Simulation summary

compound  symmetry  functional  remark  formation energy referenced to the P4mm phases of La2Ru2GeSi and La2Ru2SnSi [meV atom⁻¹]
Ge1 La4 Ru4 Si2 Sn1  I4mm, No. 107  optB88-vdW  doubtful: it includes the strain energy of another functional's geometry  8.303